{"formula": "Sn3Si4C3Ge4", "sg": "R3m", "case": "pressurized to 6 GPa", "xc": "r2SCAN+rVV10", "D(E) averaged from about 0.4 eV below to about 0.4 eV above EF [states/eV per atom]": 0.276}
{"formula": "ZrHfCN", "sg": "Pmn21", "xc": "PBE", "D(E) averaged from about 0.4 eV below to about 0.4 eV above EF [states/eV per atom]": 0.331, "ΔE relative to the Pmm2 configuration [meV atom⁻¹]": 14.70}
{"formula": "Sb", "sg": "Im-3m", "xc": "TPSS", "D(E) averaged from about 0.4 eV below to about 0.4 eV above EF [states/eV per atom]": 0.619, "ΔE (vs. I41/amd phase) [meV atom⁻¹]": 52.59}
{"formula": "InAg5AsO6", "sg": "P312", "case": "+1.5% (0001) biaxial strain", "xc": "PBEsol", "D(E) averaged from about 0.4 eV below to about 0.4 eV above EF [states/eV per atom]": 0.134, "E_strain [meV atom⁻¹]": 3.796, "average of the two in-plane principal stresses (tension taken as positive) [GPa]": 3.108}
{"formula": "Ag3CdNiSe4", "sg": "P-43m", "case": "no spin", "xc": "revPBE", "D(E) averaged from about 0.4 eV below to about 0.4 eV above EF [states/eV per atom]": 0.779}
{"formula": "ScB5N6", "sg": "P-6m2", "case": "on the lattice of AlB5N6", "xc": "PBE+D3(BJ)", "remark": "doubtful", "D(E) averaged from about 0.4 eV below to about 0.4 eV above EF [states/eV per atom]": 0.091}
{"formula": "Fe2PS5", "sg": "Imma", "xc": "PBEsol+U", "D(E) averaged from about 0.4 eV below to about 0.4 eV above EF [states/eV per atom]": 0.373, "DOS spin polarization near EF [%]": -11.53, "largest local spin magnetic moment μ_spin [μB]": 3.158}
{"formula": "Ni3VLi3O8", "sg": "R-3m", "xc": "PBEsol", "D(E) averaged from about 0.4 eV below to about 0.4 eV above EF [states/eV per atom]": 0.435, "DOS spin polarization near EF [%]": 74.22, "largest local spin magnetic moment μ_spin [μB]": 0.926}
{"formula": "MoWTi2S8", "sg": "P3m1", "case": "[1-100], [11-20] shear strain component = +1.2%", "xc": "PBE", "D(E) averaged from about 0.4 eV below to about 0.4 eV above EF [states/eV per atom]": 0.190}
{"formula": "WNbO4", "sg": "P-3m1", "xc": "SCAN", "remark": "doubtful", "D(E) averaged from about 0.4 eV below to about 0.4 eV above EF [states/eV per atom]": 0.311}
{"formula": "Al2Hf8C3N3", "sg": "P3m1", "xc": "PBE", "D(E) averaged from about 0.4 eV below to about 0.4 eV above EF [states/eV per atom]": 0.317}
{"formula": "AlB2Sb3", "sg": "Cmcm", "xc": "rev-vdW-DF2", "remark": "doubtful", "D(E) averaged from about 0.4 eV below to about 0.4 eV above EF [states/eV per atom]": 0.288}
{"formula": "Co2Mo2TiSi3", "sg": "Cmcm", "case": "pressurized to 6 GPa", "xc": "LDA", "D(E) averaged from about 0.4 eV below to about 0.4 eV above EF [states/eV per atom]": 0.506}
{"formula": "CrTi2N3", "sg": "Immm", "xc": "PBE", "D(E) averaged from about 0.4 eV below to about 0.4 eV above EF [states/eV per atom]": 0.373, "DOS spin polarization near EF [%]": -11.45, "largest local spin magnetic moment μ_spin [μB]": 2.448}
{"formula": "BiNbTa2O10", "sg": "Pm", "xc": "PBE", "remark": "doubtful", "D(E) averaged from about 0.4 eV below to about 0.4 eV above EF [states/eV per atom]": 0.136}
{"formula": "GaPt8Sc2Sb", "sg": "R3m", "case": "pressurized to 3 GPa", "xc": "PBE", "D(E) averaged from about 0.4 eV below to about 0.4 eV above EF [states/eV per atom]": 0.453}
{"formula": "Hf3WO8", "sg": "P2/m", "xc": "WC", "D(E) averaged from about 0.4 eV below to about 0.4 eV above EF [states/eV per atom]": 0.414}
{"formula": "ReMo2WS8", "sg": "Pmm2", "case": "+1.5% axial strain along [001] at fixed cross-section", "xc": "GFN1-xTB (tight binding)", "remark": "doubtful: it relaxed to a cell whose proportions differ from the given one's by over 8%", "D(E) averaged from about 0.4 eV below to about 0.4 eV above EF [states/eV per atom]": 0.218, "E_strain [meV atom⁻¹]": 1.550, "tension-positive uniaxial stress [GPa]": 1.972}
{"formula": "RuCoPtSi6", "sg": "P3m1", "xc": "PBE", "D(E) averaged from about 0.4 eV below to about 0.4 eV above EF [states/eV per atom]": 0.349}
{"formula": "WTiV2Se8", "sg": "C2/m", "xc": "r2SCAN+rVV10", "D(E) averaged from about 0.4 eV below to about 0.4 eV above EF [states/eV per atom]": 0.440, "DOS spin polarization near EF [%]": 60.68, "largest local spin magnetic moment μ_spin [μB]": 1.768}
{"formula": "TiWV2O8", "sg": "Pm", "xc": "r2SCAN+rVV10", "D(E) averaged from about 0.4 eV below to about 0.4 eV above EF [states/eV per atom]": 0.293, "DOS spin polarization near EF [%]": 78.18, "largest local spin magnetic moment μ_spin [μB]": 1.577}
{"formula": "MoSb2", "sg": "Pnnm", "case": "lattice parameters set to CrSb2 values", "xc": "LAK", "D(E) averaged from about 0.4 eV below to about 0.4 eV above EF [states/eV per atom]": 0.655}
{"formula": "cubic ScB12", "xc": "RPBE", "D(E) averaged from about 0.4 eV below to about 0.4 eV above EF [states/eV per atom]": 0.081}
{"formula": "NbTiO4", "sg": "Pmma", "case": "ε_[010] = -0.75%, uniaxial", "xc": "PBEsol", "remark": "doubtful: the average over energy may be far from the value at the Fermi level itself, and can even change the other way", "D(E) averaged from about 0.4 eV below to about 0.4 eV above EF [states/eV per atom]": 0.605}
{"formula": "ordered ZrSe0.5Te1.5", "sg": "P3m1", "xc": "rev-vdW-DF2", "D(E) averaged from about 0.4 eV below to about 0.4 eV above EF [states/eV per atom]": 0.421}
{"formula": "Sn3Zr5O", "sg": "P63/mcm", "case": "[0001], [1-100] shear strain component = +6.75%", "xc": "LDA", "D(E) averaged from about 0.4 eV below to about 0.4 eV above EF [states/eV per atom]": 0.504, "E_strain [meV atom⁻¹]": 20.23, "τ_shear [GPa]": 5.168}
{"formula": "Cu3PS4", "sg": "Pc", "xc": "PBEsol", "D(E) averaged from about 0.4 eV below to about 0.4 eV above EF [states/eV per atom]": 0.475, "ΔE relative to the Pmn21 configuration [meV atom⁻¹]": 134.8}
{"formula": "SnTi2TaSe8", "sg": "P2/m", "case": "pressurized to 4 GPa", "xc": "PBE+D3(BJ)", "remark": "doubtful", "D(E) averaged from about 0.4 eV below to about 0.4 eV above EF [states/eV per atom]": 0.360}
{"formula": "V3TiO8", "sg": "P2/m", "case": "(001) biaxial strain, ε∥ = +1%, ε⊥ = 0", "xc": "r2SCAN", "D(E) averaged from about 0.4 eV below to about 0.4 eV above EF [states/eV per atom]": 0.410, "DOS spin polarization near EF [%]": 99.76, "largest local spin magnetic moment μ_spin [μB]": 1.318, "E_strain [meV atom⁻¹]": 3.108, "average of the two in-plane principal stresses (tension taken as positive) [GPa]": 5.371}
{"formula": "Sn3CuHf5", "sg": "P63/mcm", "case": "pressurized to 4 GPa", "xc": "r2SCAN", "D(E) averaged from about 0.4 eV below to about 0.4 eV above EF [states/eV per atom]": 0.653}
{"formula": "W3Ti2HfN6", "sg": "P3m1", "case": "+1% (0001) biaxial strain", "xc": "r2SCAN", "D(E) averaged from about 0.4 eV below to about 0.4 eV above EF [states/eV per atom]": 0.372, "E_strain [meV atom⁻¹]": 3.642, "average of the two in-plane principal stresses (tension taken as positive) [GPa]": 5.993}
{"formula": "Si6O", "sg": "P-31c", "case": "lattice parameters set to Ge6O values", "xc": "PBEsol", "D(E) averaged from about 0.4 eV below to about 0.4 eV above EF [states/eV per atom]": 0.442}